DFT results

Crystal; Symmetry; Functional; Result; experiment
TiSnS3; P2_1/c; hybrid DFT (HSE06); calculated smallest direct band-gap energy E_g,dir 0.32 eV; -
SrAl2P2; P6_3/mmc; DFT (r2SCAN); "crystal density 2.96 g/cm³; energy above the convex hull of competing phases 52 meV atom⁻¹; cohesive energy 4.01 eV/atom"; -
WBr2Cl2; P2/c; DFT (r2SCAN); "maximum local moment m_max 1.10 μ_B; J_s 0.16 T; min(E_non-FM) − E_FM 2 meV per magnetic atom"; -
NaMgBi; P4/nmm; DFT (PBE); ΔE_f -0.4 eV/atom; -
TiTaGaC; R3m; DFT (r2SCAN); volume per atom 14 A^3/atom; -
Mg2NiH4; I-42m; hybrid DFT (HSE06); calculated smallest direct band-gap energy E_g,dir 2.72 eV; Mg2NiH4 (low-temperature monoclinic, C2/c): band gap = 1.68 eV (powder, resistivity and reflection)
AuAsTe; Pca2_1; optB88-vdW; crystal density 8.30 g/cm³; -
KPd3O6; C2/m; HSE06+D3; calculated VBM–CBM gap 2.0 eV; -